Simulation summary

V₂H in P4₂/m, no. 84; r²SCAN; magnetic moment: 0.00 μ_B/atom
CsMnVF6 in Imma; r²SCAN; volume: 16.5 Å³/atom
half-Heusler YPtSb; PBE; ρ: 9.29 g/cm^3; energy relative to competing phases: -162 meV per atom; cohesive energy: 5.36 eV/atom
Ni2FeO2(BO3) in Pbam; r²SCAN; magnetic moment: 0.33 μ_B/atom
RbBiHf2O6 in Pmc21; r²SCAN; magnetic moment: 0.00 μ_B/atom
HfTa₃VC₅ in Cm, no. 8, spin polarization neglected; r²SCAN; formation energy per atom: -0.71 eV/atom
Li₃LaP₂ in P-3m1, no. 164; r²SCAN; volume: 17.9 Å³/atom
Cs₂LuCrS₄ in R-3m, no. 166; harmonic phonons (r2SCAN+rVV10, with PBE+U's Born charges); min. optical phonon freq. at Γ (DFT-r2SCAN, neg. if imag.): 45 cm⁻¹; highest Γ-point phonon frequency without LO-TO splitting (r2SCAN): 320 cm⁻¹; lowest r2SCAN phonon frequency at zone-boundary points q = G/2 (negative if imaginary): 24 cm⁻¹; wavenumber of the largest imaginary mode at the r²SCAN level (written as negative, 0 if absent): 0 cm⁻¹; r²SCAN maximum phonon frequency ω_max: 322 cm⁻¹; r²SCAN mean phonon frequency: 174 cm⁻¹
NaSmO₂ in Cccm, no. 66; HSE06; formation energy per atom: -2.76 eV/atom
Rb₂MnI₆ in Fm-3m, no. 225; PBE; ρ: 4.33 g/cm^3; cohesive energy: 2.31 eV/atom
MnAu₃ in I4/mmm, no. 139; PBE; volume: 17.2 Å³/atom
MgNiSn in Pnma, no. 62; r²SCAN; volume: 18.1 Å³/atom
K₃NaFeCl₆ in P2₁/m, no. 11; r2SCAN+U (remark: the magnetic order is undecided); magnetic moment: 0.36 μ_B/atom
Na2SrCuF7 in Cmmm; r²SCAN; magnetic moment: 0.00 μ_B/atom
RbI₇ in R3m, no. 160, spin polarization neglected; r²SCAN; ρ: 2.59 g/cm^3; cohesive energy: 1.54 eV/atom
FeRe₂O₈ in P-1, no. 2; r2SCAN+U (remark: the magnetic order is undecided); magnetic moment: 0.05 μ_B/atom